Simulation summary

- the gas-phase dissociation ZnEtBr → ZnBr + C2H5: CCSD(T)//ωB97X-D3(BJ) (remark: not checked against measurements) energy required to break the bond at T = 0 K 3.03 eV
- gas-phase dissociation ZnMe2(OMe2) → ZnMe(OMe2) + CH3: r²SCAN-D4//ωB97X-D3(BJ) (remark: not checked against measurements) energy required to break the bond at T = 0 K 2.97 eV
- gas-phase dissociation ZnMe(NHMe) → ZnMe + NHMe: CCSD(T)//ωB97X-D3(BJ) (remark: not checked against measurements) energy required to break the bond at T = 0 K 3.42 eV
- reaction TaO(NH2)(g) → Ta(NH2)(g) + O(g): B2GP-PLYP-D3(BJ)//ωB97X-D3(BJ) (remark: not checked against measurements; spin-contaminated) energy required to break the bond at T = 0 K 8.15 eV